crystal & symmetry & case & method & remark & result \\
\hline
tetragonal gold(I) chloride & I4$_{1}$/amd & - & PBEsol & doubtful & mean NN distance 2.312 Å \\
monoclinic Ga$_{2}$TiO$_{5}$ & C2/c & +1.6% [010] uniaxial strain, lateral dimensions fixed & PBE & - & mean NN distance 1.942 Å; shortest O–X distance (X in the first shell) 1.891 Å; distance from O to its farthest first-shell neighbor 2.149 Å \\
NaSr2SiI & P4mm & +2% uniaxial strain along [001], other dimensions held & PBEsol & - & mean NN distance 3.036 Å; shortest Sr–X distance (X in the first shell) 3.061 Å; distance from Sr to its farthest first-shell neighbor 3.411 Å \\
orthorhombic TaMo & Cmmm & +1.2% shear deformation between [100] and [010] & PBE & - & mean NN distance 2.765 Å; shortest Ta–X distance (X in the first shell) 2.765 Å; distance from Ta to its farthest first-shell neighbor 2.854 Å \\
Tl$_{3}$Ga$_{3}$Se$_{4}$Te$_{2}$ & - & 2D sheet & PBE & - & mean NN distance 2.597 Å; geometric thickness (center to center of the outermost atoms) 5.529 Å; lattice parameter a 4.106 Å; b-axis lattice constant 21.40 Å; average of the 4 shortest interatomic distances from the Tl site 2.805 Å \\
SnSb2Te4 & - & sheet, -1% biaxial strain in its plane & PBEsol & - & mean NN distance 3.023 Å; geometric thickness (center to center of the outermost atoms) 11.11 Å; shortest Sb–X distance (X in the first shell) 2.965 Å; distance from Sb to its farthest first-shell neighbor 3.144 Å \\
berlinite aluminium phosphate & P3$_{1}$21 & (0001) biaxial strain, ε$_{∥}$ = +2%, ε$_{⊥}$ = 0 & PBE & - & mean NN distance 1.585 Å; shortest P–X distance (X in the first shell) 1.549 Å; distance from P to its farthest first-shell neighbor 1.550 Å \\
Heusler MnCo$_{2}$Ge & - & fixed MnCo$_{2}$Si cell & PBEsol & - & mean NN distance 2.415 Å; average of the 8 shortest interatomic distances from the Ge site 2.415 Å \\
tetragonal Cs$_{2}$ScTa$_{2}$O$_{8}$ & P4/mmm & fixed Cs$_{2}$LaTa$_{2}$O$_{8}$ cell & PBE & - & mean NN distance 2.308 Å; average of the 12 shortest interatomic distances from the Sc site 2.635 Å \\
monoclinic As$_{2}$STe$_{2}$ & Cm & fixed Sb$_{2}$STe$_{2}$ cell & r2SCAN+D3(BJ) & - & mean NN distance 2.535 Å; average distance from the As site to the atoms in its nearest-neighbour shell 2.722 Å \\
monoclinic titanium dioxide & P2$_{1}$/c & fixed HfO$_{2}$ cell & PBEsol & doubtful: a control may not isolate what it is meant to, or may not be quite as described & mean NN distance 1.851 Å; average of the 7 shortest interatomic distances from the Ti site 2.179 Å \\
InGaPAs & P3m1 & +5.4% shear strain between [1-100] and [11-20] & PBE & - & mean NN distance 2.494 Å; shortest P–X distance (X in the first shell) 2.452 Å; distance from P to its farthest first-shell neighbor 2.583 Å \\